crystal	case	theory	remark	result
zircon (ZrSiO$_4$)	Pd$_\text{Si}$, using elemental reference phases for the atomic chemical potentials	r2SCAN with HSE06 band edges	not converged with the cell's size; not checked against measurements	formation energy with Fermi level in mid gap 10.43 eV; most stable charge with Fermi level in mid gap -1 e
amorphous phase of In-Ga-Zn-O with 3:2:1 cation stoichiometry	O atom (bonded to 1 In, 1 Ga and 1 Zn; 2.65 Å from the defect) at interstitial H (charge -1; as H on metal; nearest metals In at 1.8 Å, Ga at 2.5 Å, Zn at 2.7 Å, In at 3.0 Å and Ga at 3.1 Å)	HSE06 on r2SCAN geometries	such values missed their lab check; a learned potential made the glass; usually not the lowest form at this charge	quadrupole coupling C_Q of ¹⁷O 5.54 MHz
amorphous phase of In-Ga-Zn-O with 1:2:1 cation stoichiometry	Ga atom (bonded to 4 O; 2.24 Å from the defect) at interstitial H (charge -1; as a hydroxyl; nearest metals Zn at 2.2 Å, Ga at 2.2 Å, In at 2.7 Å, Zn at 2.8 Å and Ga at 3.1 Å)	r2SCAN meta-GGA	such values missed their lab check; a learned potential made the glass; metals trap two of the electrons, and in HSE06 such forms are almost never as stable as charge +1	quadrupole coupling C_Q of ⁷¹Ga -19.3 MHz; field-gradient asymmetry η 0.17
Pmc21 MgZnO$_2$ doped with 1.3×10^21 cm^-3 Ta on Zn sites (6.25% substitution)	ordered (non-random) alloy, ordered array of neutral dopants, undoped-host r2SCAN cell, site point group Cs, SOC off	TASK on r2SCAN geometries	not checked against measurements; another form is close in energy, and other methods may prefer it; dopant states pin the Fermi level, so the carrier count is an estimate	mean energy of the second-lowest Ta d level in the conduction band (above the valence band edge) 5.03 eV; bottom of the second-lowest Ta d level in the conduction band (above the valence band edge) 4.90 eV; top of the second-lowest Ta d level in the conduction band (above the valence band edge) 5.28 eV; filling of the second-lowest Ta d level in the conduction band 0.0 %; share on Ta of the second-lowest Ta d level in the conduction band 71 %
amorphous Ga-Zn oxide (Ga:Zn = 2:1)	O atom (bonded to 2 Ga; 3.42 Å from the defect) at an O vacancy with one H 2.2 Å away (charge -1; as H on metal; the missing O was bonded to 2 Ga and 1 Zn; the metals nearest to the vacant site are Ga at 1.2 Å, Zn at 1.9 Å, Ga at 2.4 Å, Ga at 2.7 Å and Zn at 3.1 Å)	r2SCAN meta-GGA	such values missed their lab check; a learned potential made the glass; metals trap two of the electrons	quadrupole coupling C_Q of ¹⁷O 4.72 MHz; field-gradient asymmetry η 0.78
Si-O bond breaking by F⁻ in the water-solvated Si(CH$_3$)$_2$(OH)-OSi(OH)$_3$ cluster model of a low-dielectric-constant organosilicate	3 additional explicit water molecules, 1 M etchant, associative mechanism	r2SCAN-D4/SMD//B3LYP-D4	this method missed its lab check	Gibbs energy barrier at 25 °C (largest rise from the reactants or any minimum reached first) 73.0 kJ/mol; log10 of the Eyring rate per bond in s⁻¹ (25 °C, 1 mol/L of etchant) 0.0
amorphous phase of In-Ga-Zn-O with 5:1:6 cation stoichiometry	O atom (bonded to 2 In and 2 Zn at 1.98 to 2.52 Å), melt-quench model no. 7, without defects	LAK on r2SCAN geometries	such values missed their lab check; a learned potential made the glass	quadrupole coupling C_Q of ¹⁷O 3.05 MHz
Rh deposition via Rh(CH$_2$CHCH$_2$)$_3$(g) + 3/4 (CH$_3$)$_3$CNH$_2$(g) → Rh(s) + 45/16 CH$_3$C(CH$_2$)CH$_3$(g) + 3/4 HCN(g)	-	ωB97M-V with measured sublimation enthalpies	this method missed its lab check	reaction enthalpy at 298 K -1.58 eV